SnNbSi6C4Ge4 in Amm2, #38 by r2SCAN meta-GGA → ρ 4.685 g/cc, average nearest-neighbor distance 2.060 Å, lattice parameter along the a axis 6.374 Å, cell length b 7.478 Å, length of lattice vector c 10.69 Å, ⟨d⟩ from the Nb site to its 4 NNs 2.399 Å
C24H15BiF6O8S8 in P-1, #2 by rVV10 (remark: without LO-TO splitting) → highest Γ-point phonon frequency 3134 1/cm
AuNi9Si2 in P4/mmm, #123 by DFT (PBEsol) → magnetic moment 0.10 μ_B/atom
Sn2NbSe2Te4 in P3m1, #156 by optPBE-vdW → DOS within ~0.2 eV of E_F 0.824 states/eV per atom
Zn3Fe2Ce in P6/mmm, #191 by DFT (PBEsol) (remark: doubtful) → ΔE_f -0.07 eV/atom
MoTiCN in R3m, #160, keeping the ZrMoCN lattice by r2SCAN meta-GGA → average nearest-neighbor distance 2.205 Å, ⟨d⟩ from the Ti site to its 6 NNs 2.228 Å
Ir6Nb4Ta3 in R-3m, #166 by PET-OMat-S (machine-learned potential) (remark: without LO-TO splitting) → highest Γ-point phonon frequency 257 1/cm
ZnMg2Sb2 in P3m1, #156 by DFT (PBEsol) → bulk modulus K 49 GPa
ordered Mg0.25Zn0.75Co in P4/mmm, #123 by DFT (PBEsol) → calculated band gap 0.00 eV
ZnCu2GeS4 in Ama2, #40 by DFT (PBEsol) → ΔE_f -0.40 eV/atom
Pb3GaMn4 in R3, #146 by SevenNet-l3i5 (machine-learned potential) → elastic tensor component C11 28.04 GPa, elastic tensor component C12 91.14 GPa, elastic tensor component C13 32.66 GPa, elastic tensor component C33 101.7 GPa, elastic tensor component C44 4.73 GPa
ordered Ba0.5Sr0.5ZnSn in P-3m1, #164, ε_biax = -2.4% in the (0001) plane by rMS-RPBEl → DOS within ~0.2 eV of E_F 0.311 states/eV per atom
VKCs2Br6 in Fm-3m, #225, ferromagnetic by mTASK → magnetic moment 0.20 μ_B/atom
BiSeCl in P2_1/m, #11 by r²SCAN+D3(BJ) → calculated band gap 1.39 eV
Cu4Fe3 in R3, #146, keeping the Fe3Ni4 lattice by HSE06 hybrid DFT → calculated band gap 0.00 eV
In3Pd4Co in P2/m, #10, +1.6% biaxial strain in (001), no Poisson relaxation by DFT (PBEsol) → magnetic moment 0.00 μ_B/atom